Simulation summary

crystal & space group & case & functional & remark & result \\
\hline
WC & P$\bar{6}$m2 & P bound to the W vacancy, P next to 3 C and 1 W, including the vacancy's formation, P taken from P2 gas, removed W referred to the pure element & PBEsol on rescaled r2SCAN geometries & not checked against measurements & solution energy without ZPE correction 4.28 eV; energy of solution corrected for zero-point vibrations using r2SCAN frequencies 4.31 eV \\
NbC & Fm$\bar{3}$m & F bound to the Nb vacancy, F next to 5 Nb and 7 C, host C displaced off the lattice sites, including the vacancy's formation, F taken from F2 gas, removed Nb referred to the pure element & RPBE on rescaled r2SCAN geometries & not checked against measurements; the defect's cell may have distorted, which slightly raises its energy & solution energy without ZPE correction 2.54 eV; energy of solution corrected for zero-point vibrations using r2SCAN frequencies 2.55 eV \\
Al & Fm$\bar{3}$m & Si$_{Al}$ & optB86b-vdW on r2SCAN geometries & not checked against measurements & E$_{sol}$(Si) vs. bulk Si 0.51 eV \\
one additional Ga atom in an amorphous SiO$_2$ network carrying one OH group per six Si atoms & - & charge 0, mean over cells' lowest sites & r2SCAN meta-GGA & not checked against measurements; the glass is a bond-switching model & incorporation energy with respect to bulk Ga 1.71 eV; E$_{sol}$ (ref. free Ga atom) -1.12 eV \\
IrO2 & P42/mnm & Mn on Ir's site, rich limits set by the pure elements or spontaneous vacancies, ignoring other compounds & RPBE on r2SCAN geometries & not checked against measurements & heat of solution of bulk manganese at the Ir-rich limit -2.58 eV; heat of solution of bulk manganese at the O-rich limit -4.41 eV \\
Mo$_2$C & Pbcn & Ti$_{Mo}$, rich limits set by the pure elements or spontaneous vacancies, ignoring other compounds & optB86b-vdW on r2SCAN geometries & not checked against measurements & heat of solution of bulk titanium at the Mo-rich limit -1.37 eV; heat of solution of bulk titanium at the C-rich limit -1.65 eV \\
TaN & P$\bar{6}$m2 & Mn$_{Ta}$ & PBEsol on r2SCAN geometries & not checked against measurements & defect formation energy of dissolved Mn, chemical potentials fixed by bulk Mn and bulk Ta 2.29 eV \\
PtAl$_2$ & Fm$\bar{3}$m & Fe$_{Pt}$, rich limits set by the pure elements or spontaneous vacancies, ignoring other compounds & r2SCAN meta-GGA & not checked against measurements & heat of solution of bulk iron at the Pt-rich limit 3.18 eV; heat of solution of bulk iron at the Al-rich limit 0.28 eV \\
La interstitial in a-Zr$_{41}$Si$_{11}$N$_{48}$ & - & relaxed from the largest voids, mean over sites & r2SCAN meta-GGA & not checked against measurements; a learned potential made the glass; an estimate, as the glass settled further at some sites & incorporation energy with respect to bulk La -0.54 eV \\
Nb4N3 & I4/mmm & K on Nb's site, the lowest of the inequivalent sites, rich limits set by the pure elements or spontaneous vacancies, ignoring other compounds & r2SCAN meta-GGA & not checked against measurements & heat of solution of bulk potassium at the Nb-rich limit 3.98 eV; heat of solution of bulk potassium at the N-rich limit 2.35 eV \\
TiSi & Pnma & Au$_{Si}$ & PBEsol on r2SCAN geometries & not checked against measurements & defect formation energy of dissolved Au, chemical potentials fixed by bulk Au and bulk Si 1.62 eV \\
RuSi & Pm-3m & Ti on Si's site, rich limits set by the pure elements or spontaneous vacancies, ignoring other compounds & PBEsol on r2SCAN geometries & not checked against measurements & heat of solution of bulk titanium at the Ru-rich limit -1.55 eV; heat of solution of bulk titanium at the Si-rich limit -0.63 eV \\